Calculated properties

Compound  Space group  Method  Adsorption energy of intact H₂S from a machine-learned potential, with geometries optimized by the same potential [eV]
Sc₂Pt₃Si₅ (101) surface  Ibam, no. 72  PET-MAD  -0.77